Within PBEsol, Na$_2$MgSe$_2$ (sodium magnesium selenide) (No. 72) is found to have a ρ$_{calc}$ of 3.019 g/cm³, an average nearest-neighbor distance of 2.686 angstrom, an a-axis lattice constant of 7.022 angstrom, a lattice parameter b of 11.33 angstrom, a c-axis length of 6.310 angstrom and a mean bond length between the Mg site and its 4 nearest neighbours of 2.568 angstrom.